Calculated properties

## orthorhombic W2CoB2 (space group No. 71), r2SCAN-relaxed structure, a < b < c
LAK results
specific Sharvin conductance, (001) plane: 0.552 ×10¹⁵ S/m²
specific Sharvin conductance, (100) plane: 0.729 ×10¹⁵ S/m²
specific Sharvin conductance, (010) plane: 0.858 ×10¹⁵ S/m²
specific Sharvin conductance, (110) plane: 0.760 ×10¹⁵ S/m²
specific Sharvin conductance, (101) plane: 0.703 ×10¹⁵ S/m²
specific Sharvin conductance, (011) plane: 0.783 ×10¹⁵ S/m²

## rhombohedral ScIr3Si7 (space group No. 167), relaxed using the r2SCAN functional
HSE06 results
remark: its Fermi surface is small, so slight doping could change this greatly
specific Sharvin conductance, (0001) plane: 0.00449 ×10¹⁵ S/m²
specific Sharvin conductance, (10-10) plane: 0.00528 ×10¹⁵ S/m²
specific Sharvin conductance, (11-20) plane: 0.00527 ×10¹⁵ S/m²
specific Sharvin conductance, (10-11) plane: 0.00528 ×10¹⁵ S/m²

## palladosilicide (Pd2Si)
PBEsol results
remark: not checked against measurements
specific Sharvin conductance, (0001) plane: 0.480 ×10¹⁵ S/m²
specific Sharvin conductance, (10-10) plane: 0.349 ×10¹⁵ S/m²
specific Sharvin conductance, (11-20) plane: 0.358 ×10¹⁵ S/m²
specific Sharvin conductance, (10-11) plane: 0.442 ×10¹⁵ S/m²
orientation-averaged ballistic conductance per unit area: 0.396 ×10¹⁵ S/m²

## full-Heusler Ni2HfSn (space group No. 225), relaxed using the r2SCAN functional
r2SCAN+SOC results
specific Sharvin conductance, (001) plane: 0.529 ×10¹⁵ S/m²
specific Sharvin conductance, (110) plane: 0.544 ×10¹⁵ S/m²
specific Sharvin conductance, (111) plane: 0.571 ×10¹⁵ S/m²